{"formula": "vanadium dioxyfluoride (VO2F)", "sg": "C2", "xc": "r²SCAN", "density [g/cm³]": 3.62, "cohesive energy [eV/atom]": 5.43}
{"formula": "Ba5Hf4KO18RuTc", "sg": "P2/m", "xc": "r²SCAN", "density [g/cm³]": 7.68, "energy above competing phases [meV/atom]": 5, "cohesive energy [eV/atom]": 6.42}